HISS predicts that carbon substituting for silicon with added hydrogen close to the interface of SiO2 with the (0001) and (000-1) faces of 4H-SiC (0.8 Å inside 4H-SiC from interface 1, SiO2/4H-SiC on the (0001) Si face) (remark: one site in one model; shallow levels aren't counted; the passivant doesn't stay bonded at the defect; includes a wider rearrangement of the stack; its depth differs with its charge) has an equilibrium charge state for EF = E_VBM of 4H-SiC of 3 e and an equilibrium defect charge with EF aligned to the bottom of the conduction band of 4H-SiC of -1 e.